Calculated properties

O-transfer step from adsorbed CH₃O to the Ru(101̄5) surface, CH₃O* → CH₃* + O* by harmonic transition-state theory on r²SCAN+rVV10//rev-vdW-DF2 (remark: the same calculation in rev-vdW-DF2 missed its lab check on barriers) -> log10 of the forward rate constant in s⁻¹ (200 °C) -2.0, log10 of the forward rate constant in s⁻¹ (300 °C) 0.6, log10 of the forward rate constant in s⁻¹ (400 °C) 2.5, log10 of the backward rate constant in s⁻¹ (300 °C, per site at unit coverages) -9.2
the reaction cyclo[CH2CH2CH2CH2CH2CH2]* → cyclo[CH2CH2CH2CH2CH2CH]* + H* on Mo(110) by harmonic transition-state theory on optB88-vdW//rev-vdW-DF2 (remark: the same calculation in rev-vdW-DF2 missed its lab check on barriers) -> log10 of the forward rate constant in s⁻¹ (200 °C) 5.6, log10 of the forward rate constant in s⁻¹ (300 °C) 6.8, log10 of the forward rate constant in s⁻¹ (400 °C) 7.6, log10 of the backward rate constant in s⁻¹ (300 °C, per site at unit coverages) 4.6, log10 of the reaction probability per collision from the gas (300 °C) -2.1